Computed values

phonons alone in r²SCAN, at 300 K run on ReHfSi [#189] finished: electron mean free path λ at room temperature (r2SCAN) = 8.0 nm
phonons alone in r²SCAN, at 300 K run on PdCu8 [I4/mmm] finished: electron mean free path λ at room temperature (r2SCAN) = 40.6 nm
phonons alone in r²SCAN, at 300 K run on InV8C4 [#12] finished: electron mean free path λ at room temperature (r2SCAN) = 2.3 nm
phonons alone in r²SCAN, at 300 K run on CuAl2-type NiTa2 finished: electron mean free path λ at room temperature (r2SCAN) = 3.1 nm
phonons alone in r²SCAN, at 300 K run on Pr4N3Br [#194] finished: electron mean free path λ at room temperature (r2SCAN) = 1.4 nm
phonons alone in r²SCAN, at 300 K run on SrAgIn4 [Cmcm] finished: electron mean free path λ at room temperature (r2SCAN) = 7.6 nm
phonons alone in r²SCAN, at 300 K run on Ti5B6 [#65] finished: electron mean free path λ at room temperature (r2SCAN) = 9.0 nm
phonons alone in r²SCAN, at 300 K run on Zr2As3Se [#99] finished: electron mean free path λ at room temperature (r2SCAN) = 10.5 nm
phonons alone in r²SCAN, at 300 K run on SnNi4Sc [#216] finished: electron mean free path λ at room temperature (r2SCAN) = 3.2 nm
phonons alone in r²SCAN, at 300 K run on BiTb5Te5 [#12] finished: electron mean free path λ at room temperature (r2SCAN) = 8.6 nm
phonons alone in r²SCAN, at 300 K run on Hf6ON2 [#162] finished: electron mean free path λ at room temperature (r2SCAN) = 2.0 nm
phonons alone in r²SCAN, at 300 K run on InPdCa [#62] finished: electron mean free path λ at room temperature (r2SCAN) = 9.8 nm
phonons alone in r²SCAN, at 300 K run on GaV2C [#194] finished: electron mean free path λ at room temperature (r2SCAN) = 5.8 nm
phonons alone in r²SCAN, at 300 K run on In2Sc [#65] finished: electron mean free path λ at room temperature (r2SCAN) = 10.2 nm
phonons alone in r²SCAN, at 300 K run on IrScSi [#62] finished: electron mean free path λ at room temperature (r2SCAN) = 6.1 nm
phonons alone in r²SCAN, at 300 K run on Nd4SbTe3 [#139] finished: electron mean free path λ at room temperature (r2SCAN) = 5.9 nm